Computed values

ZrB2 (zirconium boride) [P6/mmm, No. 191], O_i migration, parallel to the (001) plane, where diffusion is fastest, p(O2) = 1 bar, dilute limit, compound formation neglected | RPBE + harmonic transition-state theory on rescaled r2SCAN geometries and vibrations (remark: not checked against measurements) | log10 permeability in atoms/(m·s) at 100 °C -20.9 | log10 permeability in atoms/(m·s) at 400 °C -3.9 | log10 permeability in atoms/(m·s) at 800 °C 4.2
Ta2N (tantalum heminitride) [P-31m, No. 162], B_i migration, ground state B_N with the N atom pushed out, fast direction lying in (001), p(B2H6) = p(H2) = 1 bar, infinite dilution, compound formation suppressed | r2SCAN + harmonic transition-state theory (remark: not checked against measurements; the lowest interstitial has a host atom off its site, which may take a high barrier to reach; in the undisturbed crystal it would dissolve less, bind to vacancies more strongly and perhaps move faster; reaching this path from the most stable site may cost more; beyond the dilute limit, so only a formal value) | log10 permeability in atoms/(m·s) at 100 °C -13.8 | log10 permeability in atoms/(m·s) at 400 °C 4.5 | log10 permeability in atoms/(m·s) at 800 °C 13.1